| compound | space group | system | functional | remark | result | experimental value |
|---|---|---|---|---|---|---|
| cubic MoO₃ | - | - | PET-OMAD-S (machine-learned potential) | - | isotropic aggregate VP 9.185 km/s; transverse wave speed cT in a polycrystalline solid 5.123 km/s; elastic Debye temperature θD 711.1 K | MoO3 (Pnma): Debye temperature = 340 K (calorimetric, specific heat) |
| copper indium sulfide (CuInS₂) | No. 166 | - | GGA-PBEsol | doubtful | near-Fermi-level density of states (DOS, window half-width ≈ 0.2 eV) 0.374 states/eV per atom | - |
| LiSc2Pt | Fm-3m | - | r²SCAN | - | V/N 17.9 Å3/atom | - |
| scandium copper gallium oxide (ScCu₂GaO₄) | No. 164 | - | SevenNet-l3i5 (machine-learned potential) | - | compression modulus 145 GPa | - |
| rocksalt AgBr | No. 225 | - | GLLB-SC | - | directional harmonic mean hole mass ⟨1/mh*⟩⁻¹ 0.606 m_0 | hole mass = 1.71 m_e (single crystal, polaron mass; one of two values from band anisotropy, cyclotron resonance) |
| intermetallic TaAg | No. 65 | - | GGA-PBE | - | lattice parameter a 3.195 Å; b 4.501 Å; unit-cell parameter c 4.967 Å; crystal density 13.43 g/cc; average nearest-neighbor distance 2.760 Å | - |
| TiRuIrAl | P4mm | +2.4% biaxial strain in the (110) plane | MACE-MPA-0 (machine-learned potential) | without LO-TO splitting | highest-frequency Γ mode without LO–TO splitting 335 1/cm | - |
| Mn5SnGe2 | Pbam | - | GGA-PBE | - | highest spin magnetic moment among all atomic sites 2.620 μ_B | - |